orthorhombic MgSiN<sub>2</sub> by G0W0 from r2SCAN -> calculated difference between the direct and fundamental G0W0 band gaps without excitonic effects 0.45 eV
CsKO (space group P4/nmm) by G0W0 from r2SCAN -> calculated difference between the direct and fundamental G0W0 band gaps without excitonic effects 0.00 eV
Ba<sub>2</sub>GaSbO<sub>6</sub> (space group Fm-3m) by G0W0 from r2SCAN -> calculated difference between the direct and fundamental G0W0 band gaps without excitonic effects 0.00 eV
RbBa<sub>2</sub>AgO<sub>4</sub> (space group I4/mmm) by G0W0 from r2SCAN -> calculated difference between the direct and fundamental G0W0 band gaps without excitonic effects 0.00 eV
GeF<sub>3</sub> (space group P2<sub>1</sub>) by G0W0 from r2SCAN -> calculated difference between the direct and fundamental G0W0 band gaps without excitonic effects 0.00 eV
La<sub>2</sub>TiO<sub>3</sub>S<sub>2</sub> (space group Cm) by G0W0 from r2SCAN -> calculated difference between the direct and fundamental G0W0 band gaps without excitonic effects 0.15 eV
Ba<sub>2</sub>AgF<sub>7</sub> (space group C2/m) by G0W0 from r2SCAN -> calculated difference between the direct and fundamental G0W0 band gaps without excitonic effects 0.01 eV
CsAuS (space group Cmcm) by G0W0 from r2SCAN -> calculated difference between the direct and fundamental G0W0 band gaps without excitonic effects 0.25 eV